{"formula": "CoNiGa2 (102) surface", "sg": "P4/mmm", "xc": "r2SCAN meta-GGA", "work function [eV]": 4.71}
{"formula": "stillwellite-type SrBPO5 (10-10) surface", "xc": "r2SCAN meta-GGA", "surface energy [J/m2]": 0.68}
{"formula": "Nb3C2", "sg": "C2/m", "case": "start: r²SCAN", "xc": "G0W0@r2SCAN", "lifetime of electrons at 2 eV by G0W0 [fs]": 8.1, "inelastic mean free path of electrons at 2 eV by G0W0 [nm]": 2.9, "lifetime of holes at 2 eV by G0W0 [fs]": 6.2, "inelastic mean free path of holes at 2 eV by G0W0 [nm]": 1.65, "inelastic mean free path of electrons at 5 eV by G0W0 [nm]": 0.5}
{"formula": "CdAs2", "sg": "I4122", "measured": "density = 5.64 g/cm³ (tetragonal)", "xc": "r2SCAN meta-GGA", "density [g/cm³]": 5.71, "energy above competing phases [meV/atom]": -31, "cohesive energy [eV/atom]": 2.42}
{"formula": "AgCdAlTe3", "sg": "C222", "case": "carriers: holes, per-atom: 0.1", "xc": "r2SCAN meta-GGA", "superconducting temperature with 0.1 holes per atom in r2SCAN [K]": 0.0, "superconducting temperature by anisotropic theory with 0.1 holes per atom in r2SCAN [K]": 0.1, "electron-phonon coupling λ with 0.1 holes per atom in r2SCAN": 0.34, "logarithmic mean energy of the phonons that couple with 0.1 holes per atom in r2SCAN [meV]": 7.4}
{"formula": "Pt5Au4 (411) surface", "sg": "I4/mmm", "xc": "r2SCAN meta-GGA", "surface energy [J/m2]": 1.39}
{"formula": "CaPt4Si2", "sg": "P42/mnm", "xc": "GGA-PBEsol", "resistivity at 300 K of a square wire 8 nm wide [μΩ cm]": 23.5}
{"formula": "V5GeSi2", "sg": "I4/mcm", "xc": "r2SCAN meta-GGA", "bulk modulus [GPa]": 197}